When YNiSn [Pnma, #62] is calculated with r²SCAN, the density is 7.28 g/cm³, the energy above competing phases is -40 meV/atom, the cohesive energy is 4.72 eV/atom and the states at Fermi level is 0.52 per eV per atom.
We ran r²SCAN on NaAlSi2As4 [I-4, #82] and found that its formation energy is -0.22 eV/atom.
We ran r²SCAN on Ru3Pt [R-3m, #166] and found that its density is 14.82 g/cm³, its energy above competing phases is 29 meV/atom, its cohesive energy is 6.13 eV/atom and its states at Fermi level is 1.00 per eV per atom.
We ran r²SCAN on Mo2CdB2 [I-4m2, #119] and found that its formation energy is -0.33 eV/atom.